formula, case, method, remark, electric quadrupole coupling constant C_Q of the O-17 nucleus [MHz]
"InGaZnO₄ (amorphous, low density, 5.53 g/cm³)", "O atom (bonded to 2 In and 1 Ga at 1.86 to 2.10 Å), quenched sample no. 6, free of defects", r2SCAN with semicore states, such values missed their lab check; a learned potential made the glass, 4.91
amorphous InGaZnO_x (In/Ga/Zn molar ratio 4/2/3), "O atom (bonded to 1 In, 1 Ga and 1 Zn; 3.31 Å from the defect) at interstitial H (charge -1; as a hydroxyl; nearest metals Zn at 2.3 Å, Ga at 2.5 Å, Zn at 2.6 Å, In at 2.8 Å and Zn at 2.9 Å)", HSE06 on r2SCAN geometries, "such values missed their lab check; a learned potential made the glass; it may ionize in a larger cell; metals trap two of the electrons, and in HSE06 such forms are almost never as stable as charge +1; includes a lasting rearrangement of the glass", 5.11
amorphous InGaZnO_x (In/Ga/Zn molar ratio 1/3/2), "O atom (bonded to 1 In, 1 Ga and 1 Zn; 2.87 Å from the defect) at an O vacancy holding one H (charge +1; as H on metal; the missing O was bonded to 2 In, 1 Ga and 1 Zn; nearest metals In at 2.1 Å, In at 2.2 Å, Ga at 2.2 Å, Zn at 2.6 Å and Zn at 3.6 Å)", HSE06 on r2SCAN geometries, such values missed their lab check; a learned potential made the glass, 4.75
amorphous InGaZnO_x (In/Ga/Zn molar ratio 1/3/6), "O atom (bonded to 2 In and 1 Ga; 3.92 Å from the defect) at an O vacancy (charge +2; the missing O was bonded to 1 In and 3 Zn; nearest metals Zn at 2.2 Å, In at 2.4 Å, Zn at 2.8 Å, Ga at 3.0 Å and Zn at 3.0 Å)", LAK on r2SCAN geometries, such values missed their lab check; a learned potential made the glass, 4.10
amorphous InGaZnO_x (In/Ga/Zn molar ratio 2/1/1), "O atom (bonded to 2 In and 2 Ga at 1.86 to 2.27 Å), quenched sample no. 1, free of defects", LAK on r2SCAN geometries, such values missed their lab check; a learned potential made the glass, 2.23